{"compound": "VCoNiSi6(1 0 0) surface", "space_group": "I4mm", "system": "film 5.4 angstroms in thickness", "method": "DFT (PBE)", "remark": "doubtful: the cell's symmetry or starting geometry may have kept it from a lower structure", "specific surface energy [J/m^2]": 1.51}
{"compound": "MgZn(1 0 0) surface", "space_group": "Pmmn", "system": "film 6.2 angstroms in thickness", "method": "DFT (PBE)", "specific surface energy [J/m^2]": 0.65}
{"compound": "WN (tungsten mononitride)", "space_group": "P6_3mc", "system": "(10-10) slab, film 7.5 angstroms in thickness", "method": "DFT (PBEsol)", "specific surface energy [J/m^2]": 1.62}
{"compound": "AgCu2Al3(1 0 0) surface", "space_group": "C2", "system": "film 6.8 angstroms in thickness", "method": "EAM (force field)", "specific surface energy [J/m^2]": 1.16}
{"compound": "PdSe2 (palladium diselenide)", "space_group": "Pa-3", "system": "(0 0 1) slab, film 12.4 angstroms in thickness", "method": "WC", "remark": "doubtful: it includes the strain energy of another functional's geometry", "specific surface energy [J/m^2]": 0.37}
{"compound": "SiO2 (silicon(IV) oxide)", "space_group": "Cc", "system": "(0 1 0) slab, film 13.2 angstroms in thickness", "method": "PET-MAD-S 1.6 (machine-learned potential)", "specific surface energy [J/m^2]": 1.95, "expt.": "SiO2 (phase not stated): mean surface energy = 0.2577 J/m² (powder, filler surface in air, sum of dispersion and polar components, gravimetric wetting measurement)"}
{"compound": "FeCu4Al5(0 1 0) surface", "space_group": "C2/m", "system": "film 8.0 angstroms in thickness", "method": "DFT (PBEsol)", "specific surface energy [J/m^2]": 1.64}
{"compound": "Ga2AlAs3(11-20) surface", "space_group": "P3m1", "system": "film 8.0 angstroms in thickness", "method": "DFT (PBEsol)", "specific surface energy [J/m^2]": 0.72}
{"compound": "rock-salt NaCl", "space_group": "Fm-3m", "system": "(110) surface, 9.9 Å film", "method": "PBE+D4", "remark": "doubtful: it includes the strain energy of another functional's geometry", "specific surface energy [J/m^2]": 0.42, "expt.": "NaCl (Fm-3m): surface energy = 0.3 J/m² (in air, splitting)"}
{"compound": "α-elemental bismuth(0001) surface", "system": "film 3.9 angstroms in thickness", "method": "WC", "remark": "doubtful: it includes the strain energy of another functional's geometry", "specific surface energy [J/m^2]": 0.24, "expt.": "Bi (phase not stated): mean surface energy = 0.5 J/m² (513 K)"}
{"compound": "C49 TiSi2", "space_group": "Cmcm", "system": "(001) surface, 8.9 Å film", "method": "DFT (PBEsol)", "remark": "doubtful: it includes the strain energy of another functional's geometry", "specific surface energy [J/m^2]": 1.85}
{"compound": "AlWCN(11-20) surface", "space_group": "P3m1", "system": "film 6.2 angstroms in thickness", "method": "DFT (PBE)", "specific surface energy [J/m^2]": 1.65}